Computed values

formula & symmetry & system & functional & remark & γ$_{surf}$ [J/m^2] & experiment \\
\hline
HgZn$_2$Se$_3$ (100) surface & Imm2, no. 44 & 8.2 Å film & PET-OMAD-S (machine-learned potential) & - & 0.30 & - \\
zincblende GaP (110) surface & - & 5.8 Å film & DFT-r2SCAN & doubtful: it includes the strain energy of another functional's geometry & 0.98 & surface energy 1.9 J/m² (zinc-blende, (110) face) \\
Hf$_2$ZrCN$_2$ (10$\bar{1}$0) surface & P$\bar{3}$m1, no. 164 & 8.4 Å film & DFT-PBE & - & 2.66 & - \\
PtPd3Ni2Si3 & Amm2 & (010) surface, 15.9 Å film & DFT-PBEsol & - & 2.15 & - \\
Fe$_3$Ni$_2$ (0001) surface & R$\bar{3}$m, no. 166 & 4.0 Å film & vdW-DF2 & doubtful: it includes the strain energy of another functional's geometry & 1.87 & - \\
hcp Ag (0001) surface & P6$_3$/mmc, no. 194 & 12.1 Å film & DFT-PBE & - & 0.76 & Ag (Fm-3m): mean surface energy 1.14 J/m² \\
ordered TaAs$_{0.5}$P$_{0.5}$ (11$\bar{2}$0) surface & P$\bar{6}$m2, no. 187 & 8.3 Å film & AM05 & doubtful: it includes the strain energy of another functional's geometry & 2.58 & - \\
CdAs (001) surface & Pbca, no. 61 & 12.3 Å film & DFT-r2SCAN & doubtful: it includes the strain energy of another functional's geometry & 0.45 & - \\
ordered InP$_{0.5}$Sb$_{0.5}$ (11$\bar{2}$0) surface & R3m, no. 160 & 4.4 Å film & DFT-PBE & - & 0.30 & - \\
CaInAlO4 & R3m & (11-20) surface, 8.5 Å film & MACE-MPA-0 (machine-learned potential) & - & 0.64 & - \\
AgAuCd2Sb2 & R3m & (11-20) surface, 9.4 Å film & DFT-PBE & - & 0.44 & - \\
α-NaHg (001) surface & - & 10.7 Å film & DFT-PBEsol & doubtful: it includes the strain energy of another functional's geometry & 0.31 & - \\
Cs$_2$S$_3$ (100) surface & Cmc2$_1$, no. 36 & 11.4 Å film & DFT-PBE & doubtful: it includes the strain energy of another functional's geometry & 0.19 & - \\
MnP-type PtGe (010) surface & - & 5.6 Å film & DFT-PBE & doubtful: it includes the strain energy of another functional's geometry & 1.23 & - \\
SnGe$_2$SeTe$_2$ (010) surface & P3m1, no. 156 & 4.2 Å film & vdW-DF & doubtful: it includes the strain energy of another functional's geometry & 0.20 & - \\
PtNiSi (110) surface & F$\bar{4}$3m, no. 216 & 3.9 Å film & DFT-PBEsol & - & 1.82 & - \\
TaSiC$_2$ (10$\bar{1}$0) surface & P6$_3$mc, no. 186 & 8.4 Å film & MACE-MPA-0 (machine-learned potential) & - & 1.46 & - \\
rock-salt NbC & Fm-3m & (001) surface, 17.7 Å film & DFT-PBE & doubtful: it includes the strain energy of another functional's geometry & 1.34 & NbC (Fm-3m): mean surface energy 2.35 J/m² \\
YF$_3$ (10$\bar{1}$0) surface & P$\bar{3}$m1, no. 164 & 6.8 Å film & PET-OMAD-S (machine-learned potential) & - & 0.36 & - \\
PdSe (11$\bar{2}$0) surface & P6$_3$/mmc, no. 194 & 7.6 Å film & DFT (LDA) & doubtful: it includes the strain energy of another functional's geometry & 0.84 & - \\
ordered Mg$_{0.5}$Zn$_{0.5}$F$_2$ (100) surface & Cmmm, no. 65 & 9.7 Å film & DFT (LDA) & - & 0.73 & - \\
MnFeGaBi (100) surface & Pmn2$_1$, no. 31 & 4.1 Å film & DFT-PBE & doubtful: it includes the strain energy of another functional's geometry & 0.75 & - \\
α-MgH$_2$ (100) surface & P4$_2$/mnm, no. 136 & 11.2 Å film & r2SCAN+D3(BJ)-ATM & - & 0.75 & - \\
In2CuIrSn2 & R-3m & (11-20) surface, 9.0 Å film & MACE-MPA-0 (machine-learned potential) & - & 0.63 & - \\
RbInS2 & I-42d & (110) surface, 7.8 Å film & MACE-MPA-0 (machine-learned potential) & - & 0.30 & - \\
TiRuNiGa (110) surface & P4mm, no. 99 & 8.7 Å film & PW91 & doubtful: it includes the strain energy of another functional's geometry & 1.58 & - \\
B1 HfC (001) surface & - & 11.6 Å film & rVV10 & doubtful: it includes the strain energy of another functional's geometry & 1.96 & HfC (phase not stated): mean surface energy 2.13 J/m² (1723 K, multiphase equilibrium) \\
B2 NiMn & Pm-3m & (110) surface, 6.2 Å film & DFT-r2SCAN & doubtful: it includes the strain energy of another functional's geometry & 2.03 & - \\
Fe2CoNi & Cmcm & (001) surface, 4.1 Å film & EAM (force field) & - & 1.66 & - \\
LiBeAs (100) surface & P4/nmm, no. 129 & 9.4 Å film & AM05 & doubtful: it includes the strain energy of another functional's geometry & 0.83 & - \\
Pt2Mo-type MoNi$_2$ (001) surface & - & 7.6 Å film & SevenNet-l3i5 (machine-learned potential) & - & 2.74 & - \\
Z phase (NbCrN) & - & (100)-oriented surface, 4.5 Å film & PET-OMAD-S (machine-learned potential) & - & 3.02 & - \\